DFT results

Compound & Space group & System & Theory & Result \\
\hline
LaNiSb (11$\bar{2}$0) surface & P6$_{3}$/mmc, no. 194 & 6.5-Å-thick slab & r2SCAN+rVV10 & electron affinity (EA) 3.51 eV \\
Pd$_{4}$Si & Fdd2, no. 43 & - & HSE12s & DOS within ~0.4 eV of E$_{F}$ 0.308 states/eV per atom \\
Pt$_{5}$Cu & Pm, no. 6 & - & DFT-PBEsol & DOS within ~0.4 eV of E$_{F}$ 1.364 states/eV per atom \\
Hf8Sn & I4/mmm & - & DFT-r2SCAN & volume per atom 22.1 Å^3/atom \\